At the PBEsol level, FeNi6Pt (Pmm2) shows a magnetic moment per atom of 0.85 μB/atom. According to PBE+U, BaCo4O8Sr (Imm2) has a magnetic moment per atom of 0.00 μB/atom. According to RPBE, a 2D form of HfS2Se2V has a magnetic moment per atom of 0.00 μB/atom. In the lab, SrRuO3 (Pnma) shows a saturation moment per atom of 0.32 μB. According to BLYP, cubic SrRuO3 (Pm-3m) has a magnetic moment per atom of 0.40 μB/atom. At the PBE+U level, AgMnVO4 (Pnma) shows a magnetic moment per atom of 0.00 μB/atom. According to LDA (VWN), Pr2CuO4 (I4/mmm) (+3.6% shear strain between [100] and [001]) has a magnetic moment per atom of 0.50 μB/atom. According to rSCAN, S4SnV (Cmmm) has a magnetic moment per atom of 0.18 μB/atom. According to PBEsol, FeCo2 (R3m) (+3% biaxial strain in the (10-10) plane, other dimensions held) (remark: doubtful) has a magnetic moment per atom of 1.97 μB/atom. According to vdW-DF-cx, HfSSe3V (P3m1) (ferromagnetic configuration) has a magnetic moment per atom of 0.17 μB/atom. According to rev-vdW-DF2, CoFe2Ni5 (Pmmm) has a magnetic moment per atom of 1.28 μB/atom. According to PBE+U, LiMnVO4 (Cmcm) has a magnetic moment per atom of 0.00 μB/atom. According to PBE, Ba2Co2In (C2) has a magnetic moment per atom of 0.00 μB/atom. At the r2SCAN level, MnO4Ru (Pmmm) (biaxial ε_∥ = -3%, (001) plane) shows a magnetic moment per atom of 0.02 μB/atom. According to LDA, O4TiV (I-4m2) (biaxial ε_∥ = +3.6%, (001) plane) has a magnetic moment per atom of 0.16 μB/atom. At the PBE level, Lu4Mn13C4 (Cmmm) shows a magnetic moment per atom of 0.81 μB/atom. According to PBE, VSn2 (P6422) has a magnetic moment per atom of 0.18 μB/atom. At the HSE03 level, iron(III) oxychloride (FeOCl) (P2/c) (ε_[100] = -0.5%, uniaxial) shows a magnetic moment per atom of 0.00 μB/atom. At the PBEsol level, Fe7Co5Ni2 (P2/m) (+1% uniaxial strain along [001]) shows a magnetic moment per atom of 2.06 μB/atom. At the PBEsol level, Al4CoNi2Pt (P4/mmm) (in the unit cell of Ru2CoPtAl4) shows a magnetic moment per atom of 0.04 μB/atom. According to SCAN, AgCrSSe (R3m) (pressure: 6 GPa) has a magnetic moment per atom of 0.75 μB/atom. At the r2SCAN level, O6Sr2VZr (P4/mmm) shows a magnetic moment per atom of 0.10 μB/atom. At the r2SCAN level, CoNi2O6Sb (R3) shows a magnetic moment per atom of 0.00 μB/atom. According to PBE, HfZr2VN4 (Pmm2) (spins alternating (100) planes) has a magnetic moment per atom of 0.00 μB/atom. According to PBE+U, Cr2O9Ta2Zn2 (C2) has a magnetic moment per atom of 0.53 μB/atom.